Formula	Symmetry	System	Theory	Remark	Result
orthorhombic Ag3Cu3HgPt	Pmmm	-	HSE06	-	density of states within about 0.4 eV of the Fermi level 0.221 states/eV per atom
orthorhombic Ga3Y4Zn	Pmm2	neutral Zn_{Y} center (next to 6 Ga and 1 Zn), periodic cell with 32 atoms	HSE06	-	density of states within about 0.4 eV of the Fermi level 0.611 states/eV per atom
triclinic AgCo7	P1	Au_{Ag} center, 1 out of 4	GGA-PBEsol	-	substitution energy -0.5 eV
trigonal HfIr2Sc2	P-3m1	-	LDA	-	density of states within about 0.2 eV of the Fermi level 0.598 states/eV per atom
PdTe	-	thin (11-20)-oriented layer, roughly 10 Å in thickness, outermost Pd sites occupied by Pt	HSE06	-	work function 4.8 eV
orthorhombic BeCl3Rb	Cmc21	neutral F_{i} center, periodic cell with 30 atoms	r²SCAN	-	net spin moment of the cell 1 μB; largest spin moment on one atom 0.405 μB
orthorhombic CuPtSb	Cmce	-	MACE-MPA-0 (machine-learned potential)	-	formation energy -0.3 eV/atom
(010)-oriented orthorhombic FeNb2Ta3 surface	Cmmm	13.5 Å thick layer	HSEsol	-	density of states within about 0.2 eV of the Fermi level 0.985 states/eV per atom; spin polarisation near the Fermi level -0.98 %; largest spin moment on one atom 2.943 μB
(010)-oriented beta-AgGaO2 surface	-	10.6 Å thick layer	r2SCAN+rVV10+SOC	-	electron affinity 5.3 eV
rhombohedral Hf6Nb6Si3Sn	R-3	-	r²SCAN	-	volume 18 Å³/atom
AuHS	Aem2	sheet, 1 layer	r2SCAN+D3(BJ)	-	cleavage energy 0.4 J/m2
orthorhombic Au4Pd3	Immm	-	MS0	doubtful: it includes the strain energy of another functional's geometry	formation energy -0.1 eV/atom
(100)-oriented tetragonal Nb3Si2 surface	P4/mbm	16.8 Å thick layer	r2SCAN+SOC	-	density of states within about 0.2 eV of the Fermi level 0.594 states/eV per atom
monoclinic STe3Zr5	Cm	-	PET-OMat-S (machine-learned potential)	-	transverse speed of sound in a polycrystal 2.463 km/s; elastic Debye temperature 282.0 K
orthorhombic Ag2CaGeS4	I222	-	HSE06	-	theoretical band gap 1.3 eV
(10-11)-oriented hexagonal Co6Si6Ti surface	P6/mmm	3.6 Å thick layer	GGA-PBEsol	-	net magnetic moment 0.1 μB/atom